{"compound": "a-Si3N4 surface bearing 4.3 NH2 groups and 4.3 NH groups per nm²", "system": "reaction C4H7O2* + H* → nPrCOOH at a full inhibitor layer of butanoic acid (bound by nPrCOOH + NH2* → C4H7O2* + NH3; 4.3 per nm²), simulation cell cross-section 1.16 nm²", "method": "transition-state theory on rev-vdW-DF2//r2SCAN+rVV10", "remark": "r2SCAN+rVV10 missed its lab check on layers' densities and losses; a higher saddle may lie on the way; its edge-sharing tetrahedra may be unusually reactive; one patch of a glass that a learned potential made; the slab has a lower form; with estimated vibrations", "log10 of the forward rate constant in s⁻¹ at 250 °C": -10.9}
{"compound": "cubic AsB", "space_group": "#216", "system": "Ti at the B position, q = 0, S = 1/2, Ti displaced from the lattice site, akin to an interstitial–vacancy complex, defect density 1e20 cm⁻³", "method": "PBEsol (partly with r2SCAN force constants) + T-matrix and Boltzmann transport", "remark": "the same calculation in r2SCAN missed its lab check; leaves out scattering by the defect's spin or reorientation; rough, as its electronic state depends on the k-points; sensitive to a small gap between the defect's levels", "κ_L reduction at 300 K [%]": 94, "defect contribution to the thermal resistivity at 300 K [m K/kW]": 12}
{"compound": "gas-phase reaction MoCl5 + SiH(NH2)3 → MoHCl4 + SiCl(NH2)3", "system": "second reactant: a molecular model of a hydride on nitride; surface modeled: silicon nitride", "method": "transition-state theory with Eckart tunneling on r2SCAN-D4//ωB97X-D3(BJ)", "remark": "not checked against measurements; overstated, as the saddle lies below the reactants", "log10 k_HPL at 100 °C (k in cm³/molecule/s)": -15.2, "log10 k_HPL at 200 °C (k in cm³/molecule/s)": -15.4, "log10 k_HPL at 300 °C (k in cm³/molecule/s)": -15.4, "log10 k_HPL at 400 °C (k in cm³/molecule/s)": -15.5}
{"compound": "gas-phase dissociative ionization e⁻ + AlBr3(NHMe2) → AlBr2(NHMe2) + Br⁺ + 2 e⁻", "method": "r2SCAN-D4//ωB97X-D3(BJ)", "remark": "not checked against measurements", "thermochemical threshold at 0 K [eV]": 16.34}